{"compound": "amorphous SiO2 with 4.1 OH per nm²", "system": "reaction [C2H3O2]* + MoO2Br2 → Br* + [C2H3O2]MoO2Br at a full inhibitor layer of acetic acid (bound by AcOH + OH* → C2H3O2* + H2O; 3.4 per nm²), 1.45 nm² cell, gas at 10 Pa", "method": "transition-state theory on rev-vdW-DF2//r2SCAN+rVV10", "remark": "not checked against measurements; a higher saddle may lie on the way; an unconfirmed saddle; one patch of a glass that a learned potential made; the by-product is still bonded; the slab has a lower form; with estimated vibrations", "log₁₀ of the net reaction rate per surface site (s⁻¹) at 250 °C, side reactions ignored": -10.9, "log₁₀ of the net reaction rate per surface site (s⁻¹) at 400 °C, side reactions ignored": -8.7, "log₁₀ of the net reaction rate per surface site (s⁻¹) at 550 °C, side reactions ignored": -7.3}